Within transition-state theory on PBEsol with r2SCAN+rVV10's prefactor, a single Ti adatom at an A step (with a square microfacet) of Os(0001) (remark: the same calculation in r2SCAN+rVV10 missed its lab check on barriers) is found to have an edge-diffusion jump rate per path along the base of the step at 25 °C of 0.036 s⁻¹, an edge-diffusion jump rate per path along the base of the step at 100 °C of 25 s⁻¹, an edge-diffusion jump rate per path along the base of the step at 250 °C of 44000 s⁻¹ and an edge-diffusion jump rate per path along the base of the step at 400 °C of 2.8e+06 s⁻¹.
Within transition-state theory on r2SCAN+rVV10, the reaction Si-O + H2O → Si-OH + H-O of one molecule with one Si-O bond in vitreous TiSi2O6 (site selected as typical, Si–O distance 1.61 Å, first shell of 4 O for the attacked Si and 2 Si for the leaving O, Si–O–Si = 134°) (remark: not checked against measurements; a learned potential made the glass; other bonds change too; may be several orders of magnitude too high; the search is unsure in glasses with a metal; rough, as the saddle's unstable mode wasn't resolved; the attacked bond doesn't fully break; counted from a lower form of the glass; no tunnelling or back reaction) is found to have a log10 of the reaction rate per bond in s⁻¹ at 25 °C, in equilibrium with the gas at 1 bar of -22.9.
Within PBE0-D3(BJ)/SMD//B3LYP-D4, Ge-Ge bond oxidation by HO2⁻ in water (Ge cluster model GeH2(GeH3)-GeH3) (extra explicit H2O: 2, etchant: 1 mol/L, mechanism: one-step oxidation) (remark: this method missed its lab check; the change with temperature is unreliable; ωB97M-V's barriers for Ge and SiGe are far above those from measured etch rates) is found to have a common logarithm of the transition-state theory (TST) rate per bond per second in 1 molar etchant at 80 °C of -4.7.
Within hybrid DFT (HSE06), V_O–S complex near the a-Al2O3/a-InGaZnO4 interface (0.2 Å into the a-InGaZnO4 from interface 1) (remark: one site in one model; shallow levels aren't counted; the passivant doesn't stay bonded at the defect; the defect moves or rebonds away from this site; includes a wider rearrangement of the stack; a more oxidized form may be more stable; its depth differs with its charge) is found to have a preferred charge state for a Fermi level at the valence band top of amorphous InGaZnO4 of 6 e.
Within r2SCAN+rVV10, the etch step (*Si)GeH3 + *Ge-H → *Si + *Ge + GeH4(g) (GeH4 leaving, with a neighbour's H; once the site has reacted with 2 H2) on Si0.5Ge0.5(100)(2×1) with two H per dimer (one on each atom) (scission of the 2.40 Å bond at the Ge with starting bonds Ge-H 1.53, 1.53, 1.54 Å and Ge-Si 2.40 Å, in-plane cell area 1.22 nm²) (remark: one random arrangement of the alloy) is found to have a zero point correction to the reaction barrier of -0.11 eV.
Within r2SCAN+rVV10//rev-vdW-DF2, the reaction Ni(CH2CHCH2)(Cp)* → Ni(cyclo[CCHCHCHCH])(CH2CHCH2)* + H* on Ni/Si-terminated NiSi(111) precovered with 1.9 (Cp) per nm² (1.54 nm² cell) (remark: the same calculation in rev-vdW-DF2 missed its lab check on clean surfaces' barriers) is found to have an activation barrier relative to the adsorbed reactant of 1.31 eV and an E_TS − E(gas-phase reactant) of -0.87 eV.
Within HISS, vacant O site in amorphous In–Ga–Zn oxide (In:Ga:Zn = 2:1:1) (model 2 (171 atoms/cell)) (remark: a learned potential made the glass; not checked against measurements; corrected for the glass's own relaxation) is found to have a macroscopic migration barrier, highest saddle on the easiest long-range path minus deepest-site energy, q = +2 of 1.28 eV.
The band of the O-H stretch of weakly hydrogen-bonded OH bonded to two Al (the higher in wavenumber of 2 such; 2 modes per cell) at the reacting site after the step Ru(chd)(CO)3 → Ru(chd)(CO)2* + CO (chd = 1,3-cyclohexadiene) on hydroxylated α-Al2O3(0001) surface with 15.3 bridging OH groups per nm² (A_cell = 1.4 nm²) was studied in rev-vdW-DF2 (remark: not checked against measurements; the product may have lower forms), where its I_IR per cell (E ⊥ surface) equals 54 km/mol.
Within rev-vdW-DF2//r2SCAN+rVV10, the etch step *RuF4 + *F → RuF5(g) (the Ru is an adatom, and takes F from the terrace) on (10-10) surface of ruthenium carrying 4.4 F per nm² on the terrace (A = 0.92 nm² per surface cell) (remark: not checked against measurements; a structure isn't fully relaxed; its electronic state is in doubt; other bonds change too; r2SCAN+rVV10's magnetism here may be an artefact; the open-shell product is less sure) is found to have an energy change of reaction through to fully separated products of 5.51 eV, a desorption energy (E_des) of the gas-phase product of 5.36 eV and a desorption energy of the gas-phase product from its most stable adsorbed configuration found of 5.07 eV.
Within ωB97M-V//ωB97X-D3(BJ), the reactant complex (RC) for the ligand-exchange reaction TaH2I3 + AlH3 → TaH3I2 + AlH2I in the gas phase (multiplicity = 1) (remark: not checked against measurements) is found to have a 298 K enthalpy referenced to the isolated reactants of -133.6 kJ mol⁻¹.
Within LAK on r2SCAN geometries, InSb (F-43m) with O on 6.25% of the Sb sites (9.0×10²⁰ cm⁻³) (periodic array of neutral dopants, at the undoped r2SCAN+rVV10 lattice, no spin-orbit coupling) (remark: not checked against measurements; its carriers are neither clearly free nor bound) is found to have a valence-band shift ΔE_v relative to the undoped crystal, aligned at the host cores of -0.139 eV, a spectral weight retained by the valence band edge of 78 % and a projection of the VBM state onto O of 1.6 %.
The band of the skeletal bend at Mo bonded to five F and two O (mixed with the skeletal bend at Hf bonded to F and six O; the lower in wavenumber of 2 such; one mode per cell) at the reacting site after the step O-H* + MoF6 → O-MoF5* + HF on hydroxylated (-111) surface of monoclinic HfO2 with 2.3 terminal OH/nm² and 2.3 bridging OH/nm² (A_cell = 1.3 nm²) was studied in r2SCAN+rVV10 (remark: such values missed their lab check in r2SCAN+rVV10; other bonds also changed, which the equation doesn't show; the product may have lower forms; less sure, as it couples to atoms that were held), where its band position (harmonic approximation) equals 318 1/cm and its ν̃_harm with H replaced by ²H equals 319 1/cm.
wurtzite GaN containing 4.17 at.% chromium relative to total cations (fully relaxed, single Ga46Cr2N48 SQS, single domain) was studied in r2SCAN+rVV10 (remark: not checked against measurements; the gap is narrow, which makes responses unsure), where its second-order elastic constant C11 equals 336 GPa, its second-order elastic constant C12 equals 160 GPa, its second-order elastic constant C13 equals 103 GPa, its second-order elastic constant C33 equals 386 GPa and its second-order elastic constant C44 equals 91 GPa.
Within r2SCAN on HSE06 geometries, P on Si's site next to a vacancy of Si in ZrSiO4 (I41/amd) (charge 0, spin 1/2, about Cs symmetry, nucleus: Si with 4 O at 1.62 to 1.64 Å, 4.32 Å from the atom with the most spin, mean of 2 alike) is found to have a spin density integrated over the atom's Voronoi cell of 0.000 electrons.
An O atom (of a hydroxyl; neighbours In at 2.28 Å (which has 6 O), In at 2.41 Å (6 O), In at 2.48 Å (6 O); H at 0.965 Å; 0.97 Å from the defect) at interstitial H (charge +1; as a hydroxyl; nearest metals In at 2.7 Å, Zn at 2.7 Å, Zn at 2.8 Å, In at 2.8 Å and In at 2.9 Å) in amorphous indium gallium zinc oxide with an atomic ratio of In:Ga:Zn = 4:1:1 (broadening of 1 eV, energy axis shifted so the ZnO peak matches experiment) was studied in LAK with a full core hole on r2SCAN geometries (remark: not checked against measurements; a learned potential made the glass), where its O K-edge absorption intensity at the top of peak 1 of 2 (as a cross section) equals 1.24 Mb and its cross section at the 2nd of 2 maxima in the O K-edge NEXAFS equals 1.18 Mb.
Within r2SCAN on HSE06 geometries, B on Mg's site next to Sc on Mg's site in MgO (Fm-3m) (charge -1, spin 1/2, about Cs symmetry, nucleus: B with 1 O at 1.37 Å, 2 Mg at 2.33 Å and 1 Sc at 2.38 Å, part of the defect and with the most spin) (remark: in a test radical the isotropic part was over 25% off the all-electron value) is found to have a ¹¹B isotropic HFCC of 287 MHz and an axial part b of the boron-11 hyperfine tensor (where A∥ = a + 2b) of 38.3 MHz.
a single Ne atom on freestanding graphene with one C monovacancy was studied in transition-state theory on rev-vdW-DF2 on r2SCAN+rVV10 geometries (remark: not checked against measurements; a lower path may be missing; rough, by a factor of ten or more; no tunnelling), where its log₁₀ of the per-pore translocation rate in s⁻¹ from gas at 25 °C and 1 bar equals -106.9 and its log₁₀ of the per-pore translocation rate in s⁻¹ from gas at 400 °C and 1 bar equals -44.0.
the aqueous conversion of [Hg(C2HO4)(H2O)5]⁺ (octahedral, singlet, ligand bound by 1 carboxyl O, protonated at carboxyl O) to [Hg(C2HO4)(H2O)4]⁺ (trigonal bipyramidal, singlet, ligand bound by 1 carboxyl O, protonated at carboxyl O) (balanced by liquid water; ligand, in any protonation state: oxalate) was studied in LC-ωPBE-D3(BJ)/SMD//B3LYP-D4 with no outer waters (remark: not checked against measurements), where its standard Gibbs energy difference (products − reactants) at 25 °C equals 6.9 kJ mol⁻¹.
An In atom (bonded to 6 O; 2.55 Å from the defect) at interstitial H (charge +1; as a hydroxyl; nearest metals In at 2.5 Å, In at 2.6 Å, In at 2.8 Å, Ga at 2.8 Å and In at 3.1 Å) in amorphous In-Ga oxide (In:Ga = 2:1) was studied in LAK on r2SCAN geometries (remark: such values missed their lab check, which had only other elements; a learned potential made the glass), where its ¹¹⁵In quadrupolar coupling constant C_Q equals 110 MHz.
Within DFT (r2SCAN), diffusion of F interstitials along the Σ3 (111) symmetric tilt boundary with [1-10] tilt axis in CsCl-type RuAl (remark: not checked against measurements) is found to have a migration energy barrier in the [1-10] direction of 1.57 eV, a migration energy barrier in the [11-2] direction of 1.57 eV, a lowest activation energy for migration along the boundary minus that in the bulk of 1.45 eV and a migration barrier in the easiest direction minus the bulk's, plus the segregation energy of -0.94 eV.
Within PBE0-D3(BJ) on r2SCAN+rVV10 geometries, the reaction Hf-O + HBr → Hf-Br + H-O of one molecule with one Hf-O bond in vitreous Hf2Si2O5N2 (at one 2.05 Å bond picked for a low transition state, with the attacked Hf bonded to 4 O and 1 N, and the leaving O to 1 Si and 1 Hf at an angle of 139° to the bond) (remark: a learned potential made the glass) is found to have a calculated E_g(Γ) before the molecule arrives of 4.85 eV.
Within r2SCAN+rVV10, aniline adsorbed on bare anatase TiO2(001) (molecular adsorption, coverage 0.78 nm⁻²) (remark: the real surface's reconstruction is left out; the surface is metastable, as it has a lower form; a bond of the surface opens) is found to have a total Bader charge summed over the adsorbate atoms, net of nuclear charge of 0.14 e and an adsorption-induced vacuum level shift of -0.29 eV.
Within DFT (r2SCAN), Sn at the coincidence interface of Ru(0001) with O-terminated α-quartz SiO2(0001) (substituting for Ru 0.7 Å from the interface plane, one solute atom per 0.82 nm², matched at 13:4 surface cells, rotated by 13.9°, SiO2 strained by -0.9% and -0.9%) (remark: not checked against measurements; an idealized interface, with no sites tried inside the SiO2) is found to have an E_seg vs. substitutional solute in bulk Ru (E_seg < 0: segregation favored) of -1.23 eV.
Within r2SCAN on HSE06 geometries, Hf on Al's site next to Sc on Al's site in wurtzite AlN (P63mc) (charge -1, spin 1, about Cs symmetry, nucleus: Al with 4 N at 1.80 to 1.91 Å, 3.2 Å from the atom with the most spin, mean of 2 alike) is found to have an aluminum-27 nuclear quadrupole coupling eQV_zz/h of -4.42 MHz and a spin density integrated over the atom's Voronoi cell of 0.013 electrons.
An O atom (bonded to 2 Ga and 1 Zn at 1.83 to 1.99 Å) in amorphous indium gallium zinc oxide with an atomic ratio of In:Ga:Zn = 1:4:1 (non-defective cell, melt-quench realization 8) was studied in r2SCAN with semicore states (remark: such values missed their lab check; a learned potential made the glass), where its C_Q(¹⁷O) equals 4.73 MHz.
tetragonal ZrO2 (P42/nmc) with anion-sublattice substitution of 3.12% N and 3.12% Cl (Zr32O60N2Cl2 supercell, cell shape and volume relaxed to zero stress) was studied in DFT (LDA) (remark: not checked against measurements; the tetragonal cell is distorted, and is tetragonal only on average), where its smallest of the three pseudocubic lattice parameters equals 5.077 Å, its intermediate pseudo-cubic cell parameter equals 5.091 Å and its longest cell edge in the pseudocubic setting equals 5.186 Å.
Iridium replacing scandium in C-type scandium oxide (at the 8a Wyckoff position with 6 O nearest neighbours, average distance 2.12 Å) was studied in DFT (r2SCAN), where its nearest-neighbour distance d_NN of Ir (neighbour: O), charge -4 equals 2.04 Å and its off-center displacement of Ir (charge state -4) equals 1.26 Å.
An interstitial zinc atom in β-silicon nitride (neutral defects, 1 × 10²⁰ cm⁻³, directionally averaged) was studied in r2SCAN + T-matrix and Boltzmann transport (remark: this method missed its lab check; this method makes the pure crystal's conductivity far too high; rough, as an atom is too loosely held to be harmonic), where its defect contribution to the thermal resistivity at 300 K equals 3.7 m K/kW.
A defect pair of magnesium replacing gallium and sulfur replacing oxygen in beta-gallium oxide (C2/m, No. 12) (charge +3, on the O site with 3 Ga at 1.84 to 1.94 Å and the Ga site with 6 O at 1.94 to 2.07 Å, atom: O with 1 S at 1.61 Å, 1 Ga at 1.94 Å and 1 Mg at 2.20 Å, 1.6 Å from the defect) was studied in DFT (r2SCAN), where its O Bader charge q (ground state) equals -1.26 e and its Bader charge difference Δq of O (defective minus pristine crystal) equals 0.04 e.
Within PBEsol on HSE06 geometries, a defect pair of calcium replacing zirconium and nitrogen replacing oxygen in monoclinic zirconia (P21/c, No. 14) (charge +2, spin 1/2, on the O site with 3 Zr at a mean 2.09 Å, about C1 symmetry, nucleus: Zr with 7 O at 2.04 to 2.32 Å, 3.12 Å from the atom with the most spin) (remark: the isotropic part is numerically unsure by about 3 MHz; the isotropic part lacks core polarization) is found to have a ⁹¹Zr Fermi contact term A_iso of -18.2 MHz.
As(i) diffusion in C-type yttrium oxide (path: the lowest for long-range travel, charge +3) was studied in DFT (r2SCAN) (remark: not checked against measurements), where its diffusion barrier at -1.5% volume change under isotropic (hydrostatic) strain equals 2.098 eV, its diffusion barrier at +1.5% volume change under isotropic (hydrostatic) strain equals 1.913 eV, its lowest migration barrier over all orientations under -2% biaxial strain in the (001) plane equals 2.034 eV, its lowest migration barrier over all orientations under +2% biaxial strain in the (001) plane equals 1.726 eV, its diffusion barrier for the most favourable orientation under uniaxial [110] loading, strain -1% equals 1.986 eV and its diffusion barrier for the most favourable orientation under uniaxial [110] loading, strain +1% equals 1.928 eV.
Within PBE0-D3(BJ)/SMD//B3LYP-D4, Si–Si bond cleavage in the SiGe cluster model Si(OH)3-Si(SiH3)(GeH3)2 by OH⁻ in aqueous solution (3 additional explicit water molecules, 1 M etchant, associative mechanism) (remark: this method missed its lab check; in ωB97M-V/SMD it lies below a neighboring minimum, so is no barrier from that side) is found to have a ΔG(TS2, Si–Si cleavage) vs. separated reactants at 25 °C of 8.8 kJ mol⁻¹.